DFT results

## BaZrSe3 (barium zirconium selenide) (Pm-3m, no. 221)
r2SCAN+rVV10 results
D_calc: 5.38 g/cm^3
cohesive energy of the solid: 5.13 eV atom⁻¹

## ClO2 (Pbca, no. 61)
r2SCAN+D4 results
net spin moment: 0.00 μ_B/atom

## BiLaO2Te (Cmcm, no. 63)
HSE06+D3 results
calculated smallest valence-to-conduction band separation at the same k-point: 2.09 eV
D_calc: 8.38 g/cm^3
decomposition energy (negative if stable): 15 meV atom⁻¹

## Br2CuRe3Te4 (P-1, no. 2)
HSE06 hybrid DFT results
calculated E_gap: 1.17 eV

## intermetallic Li2AuGa (F-43m, no. 216)
DFT (PBE) results
net spin moment: 0.00 μ_B/atom

## CsNbCl3 (cesium niobium chloride) (P63/mmc, no. 194)
DFT (PBE) results
largest local moment: 1.20 μB
spontaneous magnetization: 0.00 T
energetic preference for ferromagnetism over the lowest-lying alternative ordering: -155 meV per magnetic atom

## Li2AgVO4 (lithium silver vanadium oxide) (I-42m, no. 121)
r2SCAN+rVV10 results
D_calc: 4.25 g/cm^3
decomposition energy (negative if stable): 27 meV atom⁻¹
cohesive energy of the solid: 4.96 eV atom⁻¹

## Na3FeO2 (Fmmm)
r2SCAN meta-GGA results
volume: 17.4 A^3/atom